First-principles data

Compound & Space group & System & Theory & Remark & Result \\
\hline
sublimation Os2(C5H4Me)2(CO)4(s) → Os2(C5H4Me)2(CO)4(g) & - & molecular crystal, SG P21/c, 2 f.u./primitive cell, hypothetical packing modeled on the Ru analog & rev-vdW-DF2 & this method missed its lab check on differences between like compounds & ZPE correction to the sublimation energy -3.2 kJ mol⁻¹ \\
trigonal Ta2C & P-3m1 & calcium-on-tantalum substitution, chemical potentials bounded by the elemental phases or spontaneous vacancy formation, competing compounds not considered & DFT (r2SCAN) & not checked against measurements & solution energy of Ca under Ta-rich conditions, relative to bulk Ca 3.47 eV; solution energy of Ca under C-rich conditions, relative to bulk Ca 2.38 eV \\
amorphous indium gallium oxide with an atomic In:Ga ratio of 1:2 & - & Ga atom (bonded to 4 O at 1.80 to 2.00 Å), melt-quench model no. 8, without defects & HSE06 on r2SCAN geometries & such values missed their lab check; a learned potential made the glass & ⁷¹Ga quadrupole coupling constant (C_Q) 23.1 MHz \\
β-Ga2O3 & C2/m & beryllium–fluorine complex (Be_Ga–F_O), energetically preferred configuration in each charge state & DD-r2SCAN & not checked against measurements & transition level ε(0/+1) measured from the VBM 1.18 eV; pressure coefficient of the (+1/0) transition level relative to the valence band maximum -9 meV/GPa; pressure coefficient of E_C − ε(+1/0) 54 meV/GPa \\
unmodified ZrO2(-111) in the monoclinic phase & - & ordered monolayer of the sulfonic acid C4H10O3S (R-SO3H → RSO3* + H*, R = butyl, H* on a surface anion), surface density 4.51 molecules per nm², 2 in each cell & BEEF-vdW on rev-vdW-DF2 geometries & not checked against measurements & SAM formation energy per molecule vs the unfunctionalized surface and gas-phase precursor (negative if exothermic) -1.97 eV \\
the gas-phase oxidative addition Ru(cod)(CO)2 + CH4 → RuH(CH3)(cod)(CO)2 & - & cod: 1,5-cyclooctadiene & PBE0-D3(BJ)//ωB97X-D3(BJ) & the same calculation in ωB97M-V missed its lab check on transition metals' reaction enthalpies & enthalpy of reaction at 298 K 4.1 kJ mol⁻¹ \\
amorphous In-Ga oxide (In:Ga = 3:1) & - & O atom (bonded to 3 In and 1 Ga; 3.42 Å from the defect) at an O vacancy (charge +2; the missing O was bonded to 3 In; nearest metals In at 2.2 Å, In at 2.3 Å, In at 2.4 Å, Ga at 3.6 Å and Ga at 3.8 Å) & HSE06 on r2SCAN geometries & such values missed their lab check; a learned potential made the glass; includes a lasting rearrangement of the glass & NQCC C_Q for ¹⁷O -2.47 MHz \\
amorphous indium gallium oxide with an atomic In:Ga ratio of 1:1 & - & O atom (neighbours In at 2.06 Å (which has 5 O), In at 2.06 Å (5 O), In at 2.11 Å (6 O); 2.77 Å from the defect) at an O vacancy (charge 0; the missing O was bonded to 3 In and 1 Ga; nearest metals Ga at 1.5 Å, In at 2.0 Å, In at 2.4 Å, In at 2.5 Å and Ga at 3.5 Å) & DFT (r2SCAN) & not checked against measurements; a learned potential made the glass; with the core hole its sign may differ & ΔE_B(O 1s, initial state) with respect to the pristine-film O average 0.00 eV; O 1s binding energy shift in the initial-state approximation, relative to the same atom without the defect 0.28 eV \\